Simulation summary

1. double perovskite lanthanum zinc titanate, point defect Ho<sub>La</sub>, under the most favorable growth conditions for the defect: r2SCAN with HSE06 band edges formation energy at the VBM for charge state 0 0.46 eV